DFT results

formula	space group	method	zz component of the Ca electric-field-gradient tensor in its principal axis system [×10²¹ V/m²]	EFG asymmetry parameter η at the Ca site	modulus of the calcium nuclear quadrupole coupling e²Qq/h [MHz]	Ca NQR frequency ν_NQR (highest line) [MHz]	zz component of the Co electric-field-gradient tensor in its principal axis system [×10²¹ V/m²]	EFG asymmetry parameter η at the Co site
rhombohedral Ca2CoIr3	R-3m, no. 166	r²SCAN	-0.53	0.00	0.524	0.112	-6.17	0.00